First-principles data

We ran HSE06 on the silver zinc gallium fluoride AgZnGaF6 [P-31c] and found that its computed band gap is 4.1 eV.
When the cesium rubidium calcium fluoride Cs3RbCa2F9 [P-3m1] is calculated with r²SCAN, the field gradient Vzz (Rb) is 1.39 ×10²¹ V/m², the field gradient's asymmetry (Rb) is 0.00, the quadrupole coupling size (Rb) is 4.50 MHz, the highest NQR line (Rb) is 2.25 MHz, the field gradient Vzz (Ca) is -0.20 ×10²¹ V/m² and the field gradient's asymmetry (Ca) is 0.00.
We ran r2SCAN+rVV10 on the rubidium lithium beryllium telluride RbLiBeTe2 [I-4m2] and found that its mean electron effective mass is 0.39 electron masses.
When SrCaMgIn [F-43m] is calculated with r²SCAN (remark: metallic, and in good metals electrons carry most of the heat), the bulk over shear modulus is 1.53, the longitudinal sound speed is 3.96 km/s, the transverse sound speed is 2.34 km/s, the mean sound speed is 2.59 km/s, the Debye temperature is 244 K and the minimum lattice thermal conductivity is 0.48 W/(m K).